DFT results

At the optPBE-vdW level, Co4Ni2Zn2C [P4/mmm] (remark: doubtful: it includes the strain energy of another functional's geometry) shows an energy of mixing from Ni6Zn2C and Co6Zn2C in the P4/mmm structure of 12.02 meV/atom.